Simulation summary

TlYGeBr6 (space group P312, trigonal)
functional: DFT (LDA)
effective mass of electrons: 0.83 m0

ZnZr3C (space group Pm-3m, cubic)
functional: HSE03
K_0: 140 GPa

BeCd4SeTe4 (space group I-4m2, tetragonal)
functional: DFT (r2SCAN)
lowest zone-center optical phonon frequency (negative if imaginary): 28.70 cm-1

SbGa3NAs3 (space group Pm, monoclinic)
functional: rSCAN
remark: doubtful: it includes the strain energy of another functional's geometry
formation energy: -0.1 eV/atom

Ag3ZnPt4La2 (space group C222, orthorhombic), biaxially strained by -2% in the (100) plane
functional: hybrid DFT (HSE06)
mean atomic volume: 20 Å3/atom

Ga2TiMg (space group P4/mmm, tetragonal), keeping the MgZrGa2 lattice
functional: DFT (r2SCAN)
300 K lattice-scattering resistivity in the basal plane: 16.84 μΩ·cm
phonon-induced electrical resistivity in the c direction at 300 K: 13.87 μΩ·cm
λ_ep: 0.240
electron mean free path (EMFP) at 300 K: 10.42 nm

MgZr3C (space group Pm-3m)
functional: DFT (r2SCAN)
density ρ: 5.300 g/cc
mean nearest-neighbour distance: 2.489 angstrom
a: 4.597 angstrom
average Zr-site bond length (2 nearest neighbors): 2.298 angstrom

MgScY2 (space group P4mm, tetragonal)
functional: DFT (LDA)
mean atomic volume: 26 Å3/atom

Sb2O2Se (space group I4/mmm)
functional: MS2
mean atomic volume: 16 Å3/atom

AlIn3PAsSb2 (space group Cm)
functional: DFT-PBEsol
density of states within about 0.4 eV of the Fermi energy: 0.075 states/eV per atom
Hill-averaged shear modulus G_H: 24.49 GPa
polycrystalline Young's modulus (Hill): 63.52 GPa
frequency of the highest optical mode at Γ in the computed cell: 322.7 cm-1
In4PAsSb2–Al4PAsSb2 mixing energy (Cm endmembers as reference): 22.27 meV per atom
ν_H: 0.297

Cd5SeTe4 (space group R3m), -2% biaxial strain in the (0001) plane
functional: DFT (r2SCAN)
E_strain: 6.332 meV per atom
average of the two in-plane principal stresses (tension taken as positive): -1.522 GPa

AlHf4N2Te (space group P-6m2, hexagonal)
functional: AM05
mean atomic volume: 16 Å3/atom